formula; space group; system; method; remark; mean radial shift ⟨Δr⟩ of the defect's first neighbours (negative if inward) [Å]; displacement d_max of the most displaced host atom [Å]
Zn2TiO4; Imma; neutral Zn vacancy (4-fold site), 28-atom cell; r2SCAN; -; 0.099; 0.111
NbMoSSe3; Pmm2; neutral Nb vacancy (next to 6 Se), 24-atom cell; r2SCAN+D3(BJ); doubtful: the cell, or its vacuum, may be too small for this result; 0.063; 0.603
Si5GeSn4; Imm2, no. 44; neutral Sn-on-Si antisite defect (site 5 of 5), 30-atom simulation cell; r2SCAN; -; 0.168; 0.181
PdCuGaO4; Imma, no. 74; neutral Ga monovacancy, 28-atom simulation cell; r2SCAN; -; 0.152; 0.210